Ba4 Br1 H1 N2 (space group No. 166), +1.5% biaxial strain in the (0001) plane / HSE06 / calculated band gap: 1.99 eV
trigonal AgC2N3, +1% uniaxial strain along [1-100] / HSE06 / calculated band gap: 4.54 eV
MoReS3Te (space group P3m1) / HSE06+D3(BJ) / calculated band gap: 0.00 eV
SrIn2Se4 (space group I422) / PBEsol / calculated band gap: 1.64 eV
YCoSi2 (space group Cmcm), on the lattice of LaCoSi2 / PBEsol / calculated band gap: 0.00 eV
IrRhPt10 (space group I4/mmm) / r2SCAN+SOC / calculated band gap: 0.00 eV
Ca1 Sn1 Zn1 (space group No. 12) / HSE06 / calculated band gap: 0.00 eV
Sn2PtS3Se3 (space group Cm), +1% biaxial strain in the (001) plane / r2SCAN+rVV10 / calculated band gap: 1.10 eV